We ran PBEsol on YScTi2O7 (C2) (+1% uniaxial strain along [100]) and found that its hole effective mass (harmonic mean over directions) is 1.691 m₀, its strain-induced change in total energy is 0.550 meV per atom and its tension-positive uniaxial stress is 1.300 GPa.

When calomel (HgCl) (-2% isotropic strain within the (100) plane) is calculated with r²SCAN+D3(BJ) (remark: doubtful), the hole effective mass (harmonic mean over directions) is 1.088 m₀.

When Li2TeO3 (Cc) is calculated with LDA (remark: doubtful), the hole effective mass (harmonic mean over directions) is 2.246 m₀.

We ran PBEsol on Hg2Mg3S4Se (R3m) (remark: doubtful: the gap is so narrow that the bands may be inverted) and found that its hole effective mass (harmonic mean over directions) is 0.172 m₀.

We ran PBE on the zirconium titanium oxide Zr2TiO6 (P-3m1) and found that its hole effective mass (harmonic mean over directions) is 0.722 m₀.

We ran r²SCAN+D3(BJ) on AlB7N8 (Cm) (under an applied pressure of 4 GPa) (remark: doubtful) and found that its hole effective mass (harmonic mean over directions) is 1.075 m₀.

When the lead aluminum titanium oxide PbAl2TiO6 (P4/mmm) is calculated with PBE (remark: doubtful), the hole effective mass (harmonic mean over directions) is 2.243 m₀.

We ran PBE+SOC on the yttrium gallium aluminum nitride YGa2Al3N6 (P3m1) and found that its hole effective mass (harmonic mean over directions) is 0.867 m₀.

We ran mBJ on the hafnium tin oxide HfSnO4 (P2/c) (remark: doubtful) and found that its hole effective mass (harmonic mean over directions) is 4.410 m₀.

We ran PBE on Pb5S2Se2Te (I-4m2) and found that its hole effective mass (harmonic mean over directions) is 0.522 m₀.

We ran r2SCAN on InPO4 (P3_121) (remark: doubtful: the result may have an error that comes from the set-up or the analysis) and found that its hole effective mass (harmonic mean over directions) is 6.252 m₀.

We ran PBE on rutile SnO2 (P42/mnm) (+1.12% shear strain between [100] and [001]) and found that its hole effective mass (harmonic mean over directions) is 1.503 m₀.